{"compound": "amorphous oxide of In and Zn in the atomic ratio 1:5", "system": "nearest metal to an H on metal at an O vacancy holding one H (charge +1)", "method": "r²SCAN ΔSCF", "remark": "not checked against measurements; a learned potential made the glass; some sites include a lasting rearrangement of the glass", "1σ spread of the Zn 2p core-level binding-energy shift over 18 sites where that atom is Zn [eV]": 0.18}